DFT results

[r2SCAN] MgCo2O3 [C2/m]: volume = 9.3 Å3/atom
[HSE06] NbGeW2Si2 [Amm2]: E_f = 0.11 eV/atom
[r2SCAN] Co-Pd compound CoPd7 [Fm-3m], on the lattice of CoFe7: average nearest-neighbor distance ⟨d_NN⟩ = 2.565 Å, average distance from the Pd site to its 12 nearest neighbors = 2.565 Å
[rev-vdW-DF2] strontium iodide (SrI2) [R-3m]: incompressibility = 12 GPa
[r2SCAN] Mg-Sn-Bi compound MgSnBi2 [I-42d]: E_f = -0.06 eV/atom
[PBEsol] yttrium bismuth oxide (Y2BiO2) [I4/mmm]: E_f = -2.77 eV/atom
[LAK] HfZr7C4As [R3m] (remark: doubtful: it includes the strain energy of another functional's geometry): E_f = -0.78 eV/atom
[PET-OMat-S (machine-learned potential)] Zn2Ge2PAs3 [Amm2]: incompressibility = 58 GPa
[PBEsol+DMFT] ordered W0.75Mo0.25Se2 [P-6m2]: maximum PM-phase persistent d-shell moment = 0.036 μ_B, highest instantaneous on-site magnetic moment of the d electrons = 1.755 μ_B
[PBEsol] Zn4O3S [I-42m], +1.6% uniaxial strain along [110]: volume = 13.4 Å3/atom
[r2SCAN] B6NP5 [Pmm2]: unit-cell edge length a = 3.119 Å, unit-cell parameter b = 9.352 Å, cell length c = 4.382 Å, D_calc = 3.037 g cm⁻³, average nearest-neighbor distance ⟨d_NN⟩ = 1.836 Å
[HSE06] Nb-Ag compound Nb3Ag2 [P63/mmc]: DOS within ~0.2 eV of E_F = 0.549 states/eV per atom